First-principles data

Crystal; Case; Method; Remark; Result
formation of MoO₂(NH)Br* and H* from MoO₂(NH₂)Br* on the Mo/N-terminated β-Mo₂N(001) slab; -; harmonic transition-state theory on rev-vdW-DF2; this method missed its lab check on barriers; "log10 k_fwd (s⁻¹) at 200 °C -1.1; log10 k_fwd (s⁻¹) at 300 °C 1.5; log10 k_fwd (s⁻¹) at 400 °C 3.2"
reaction Mo(CH2CHCH2)Cp(CO)2* + O* → Mo(CH2CCH2)Cp(CO)2* + OH* on Mo(111); -; harmonic transition-state theory on rev-vdW-DF2; this method missed its lab check on barriers; "log10 of the forward rate constant in site⁻¹ s⁻¹ at 200 °C and unit coverages 3.2; log10 of the forward rate constant in site⁻¹ s⁻¹ at 300 °C and unit coverages 4.9; log10 of the forward rate constant in site⁻¹ s⁻¹ at 400 °C and unit coverages 6.2; log10 of the reverse rate constant in s⁻¹ at 300 °C, per site at unit coverages -2.9"
reaction Ni(tmeda)Cl* + AlH(CH3)2Cl* → Ni(tmeda)(CH3)Cl* + AlH(CH3)Cl* on Al/Ni-terminated NiAl(110); tmeda: tetramethylethylenediamine; harmonic transition-state theory on rev-vdW-DF2; "this method missed its lab check on barriers; only an estimate, as no saddle converged; further bonds break past the saddle"; "log10 of the forward rate constant in site⁻¹ s⁻¹ at 200 °C and unit coverages -0.6; log10 of the forward rate constant in site⁻¹ s⁻¹ at 300 °C and unit coverages 1.8; log10 of the forward rate constant in site⁻¹ s⁻¹ at 400 °C and unit coverages 3.4"
the reaction CH2CHCH2* + O* → CH2CHCH* + OH* on Rh(111); -; harmonic transition-state theory on rev-vdW-DF2; this method missed its lab check on barriers; "log10 of the forward rate constant in site⁻¹ s⁻¹ at 200 °C and unit coverages -1.2; log10 of the forward rate constant in site⁻¹ s⁻¹ at 300 °C and unit coverages 1.3; log10 of the forward rate constant in site⁻¹ s⁻¹ at 400 °C and unit coverages 3.0; log10 of the reverse rate constant in s⁻¹ at 300 °C, per site at unit coverages 4.0"
reaction Ru(Me-amd)* → Ru(CH3NC(CH3)NCH2)* + H* on Ru(10-11); Me-amd: N,N'-dimethylacetamidinate; harmonic transition-state theory on optB88-vdW//rev-vdW-DF2; the same calculation in rev-vdW-DF2 missed its lab check on barriers; "log10 k_fwd (s⁻¹) at 200 °C 8.2; log10 k_fwd (s⁻¹) at 300 °C 9.2; log10 k_fwd (s⁻¹) at 400 °C 9.9; log10 of the reverse rate constant in s⁻¹ at 300 °C, per site at unit coverages 4.8"
SiHCl₃* dissociation to SiCl₃* + H* at the (111) surface of nickel; -; harmonic transition-state theory on optB88-vdW//rev-vdW-DF2; "the same calculation in rev-vdW-DF2 missed its lab check on barriers; the path may rise further; it probably has a faster way to split; only an estimate, as no saddle converged; further bonds break past the saddle"; "log10 k_fwd (s⁻¹) at 200 °C 9.4; log10 k_fwd (s⁻¹) at 300 °C 9.9; log10 k_fwd (s⁻¹) at 400 °C 10.2; log10 of the reverse rate constant in s⁻¹ at 300 °C, per site at unit coverages -1.7; log10 of the reaction probability per gas-surface collision at 300 °C -1.5"
CH₃CO* dissociation to CH₃C* + O* at the (211) surface of iridium; -; harmonic transition-state theory on RPBE//rev-vdW-DF2; -; "log10 k_fwd (s⁻¹) at 200 °C -4.3; log10 k_fwd (s⁻¹) at 300 °C -1.4; log10 k_fwd (s⁻¹) at 400 °C 0.6; log10 of the reverse rate constant in s⁻¹ at 300 °C, per site at unit coverages -2.7"
decomposition of chemisorbed or physisorbed CH₃CHCH to surface-bound CH₂CHCH and H on Ni/Si-terminated NiSi(111); -; harmonic transition-state theory on r2SCAN+rVV10//rev-vdW-DF2; the same calculation in rev-vdW-DF2 missed its lab check on barriers; "log10 k_fwd (s⁻¹) at 200 °C -1.9; log10 k_fwd (s⁻¹) at 300 °C 0.6; log10 k_fwd (s⁻¹) at 400 °C 2.4; log10 of the reverse rate constant in s⁻¹ at 300 °C, per site at unit coverages -0.1"
the reaction SiI2N(CH3)2* → N(CH3)2* + SiI2* on Si-terminated Mo3Si(110); -; harmonic transition-state theory on r2SCAN+rVV10//rev-vdW-DF2; the same calculation in rev-vdW-DF2 missed its lab check on barriers; "log10 k_fwd (s⁻¹) at 200 °C 3.8; log10 k_fwd (s⁻¹) at 300 °C 5.2; log10 k_fwd (s⁻¹) at 400 °C 6.1; log10 of the reverse rate constant in s⁻¹ at 300 °C, per site at unit coverages 8.8"
H atom transfer from adsorbed N(CH₃)₂ to the Si-terminated NbSi₂(10-12) surface, leaving CH₃NCH₂*; -; harmonic transition-state theory on RPBE//rev-vdW-DF2; -; "log10 k_fwd (s⁻¹) at 200 °C -1.1; log10 k_fwd (s⁻¹) at 300 °C 1.4; log10 k_fwd (s⁻¹) at 400 °C 3.1; log10 of the reverse rate constant in s⁻¹ at 300 °C, per site at unit coverages 3.9"
reaction Co(acac)2* + H* → Co(acac)* + Hacac* on Co/Si-terminated CoSi(100); Hacac: acetylacetone (enol), acac: acetylacetonate; harmonic transition-state theory on RPBE//rev-vdW-DF2; DFT didn't follow the whole path; "log10 of the forward rate constant in site⁻¹ s⁻¹ at 200 °C and unit coverages 2.0; log10 of the forward rate constant in site⁻¹ s⁻¹ at 300 °C and unit coverages 4.2; log10 of the forward rate constant in site⁻¹ s⁻¹ at 400 °C and unit coverages 5.7; log10 of the reverse rate constant in s⁻¹ at 300 °C, per site at unit coverages 3.5"
surface step TiF(ads) → Ti(ads) + F(ads) on C54-phase TiSi₂(111) with Si termination; -; harmonic transition-state theory on rev-vdW-DF2; this method missed its lab check on barriers; "log10 k_fwd (s⁻¹) at 200 °C 1.3; log10 k_fwd (s⁻¹) at 300 °C 3.2; log10 k_fwd (s⁻¹) at 400 °C 4.6; log10 of the reverse rate constant in s⁻¹ at 300 °C, per site at unit coverages 12.4"
decomposition CH₃N(CH)CCHN(CH₂)CH₂* → CH₃N(C)CCHN(CH₂)CH₂* + H* over Ni-terminated δ-Ni₂Si(100), indexed with b < a < c; -; harmonic transition-state theory on optB88-vdW//rev-vdW-DF2; the same calculation in rev-vdW-DF2 missed its lab check on barriers; "log10 k_fwd (s⁻¹) at 200 °C 4.7; log10 k_fwd (s⁻¹) at 300 °C 6.2; log10 k_fwd (s⁻¹) at 400 °C 7.3; log10 of the reverse rate constant in s⁻¹ at 300 °C, per site at unit coverages 9.8"
reaction MoOCl4* + SiH3* → MoOCl3* + SiH3Cl* on Mo/Si-terminated tetragonal MoSi2(110); -; harmonic transition-state theory on rev-vdW-DF2; "this method missed its lab check on barriers; the barrier may be too low, as DFT didn't follow the whole path"; "log10 of the forward rate constant in site⁻¹ s⁻¹ at 200 °C and unit coverages 9.4; log10 of the forward rate constant in site⁻¹ s⁻¹ at 300 °C and unit coverages 10.0; log10 of the forward rate constant in site⁻¹ s⁻¹ at 400 °C and unit coverages 10.4; log10 of the reverse rate constant in s⁻¹ at 300 °C, per site at unit coverages 4.4"
the reaction Ir(C2H5)(CO)3* → Ir(C2H4)(CO)3* + H* on Al/Ir-terminated IrAl(110); -; harmonic transition-state theory on RPBE//rev-vdW-DF2; -; "log10 k_fwd (s⁻¹) at 200 °C 2.1; log10 k_fwd (s⁻¹) at 300 °C 3.9; log10 k_fwd (s⁻¹) at 400 °C 5.1; log10 of the reverse rate constant in s⁻¹ at 300 °C, per site at unit coverages 2.0"
surface reaction TiCpCl3(ads) + AlCl₂(ads) → TiCpCl2(ads) + AlCl₃(ads) on Al-terminated Al₃Ti(110); -; harmonic transition-state theory on rev-vdW-DF2; "this method missed its lab check on barriers; the path may rise further; only an estimate, as no saddle converged"; "log10 of the forward rate constant in site⁻¹ s⁻¹ at 200 °C and unit coverages 10.9; log10 of the forward rate constant in site⁻¹ s⁻¹ at 300 °C and unit coverages 11.1; log10 of the forward rate constant in site⁻¹ s⁻¹ at 400 °C and unit coverages 11.3; log10 of the reverse rate constant in s⁻¹ at 300 °C, per site at unit coverages 3.2"